First-principles data

We ran PBEsol on rescaled r2SCAN geometries on (111) cleavage with Ag replacing Cu atoms at the fracture plane in copper (Fm-3m) (1 Ag per 9 primitive in-plane unit cells (planar density 2.01 × 10¹⁴ cm⁻²), electrically neutral cell, fracture plane between layers initially 2.06 Å apart) (remark: the same calculation in r2SCAN missed its lab check) and found that its change in the relaxed work of separation per Ag atom (its segregation energy from the crystal to the new surface, negative if it embrittles) is -0.53 eV and its relative change in the relaxed work of separation (from the pure crystal's) is -5.2 %.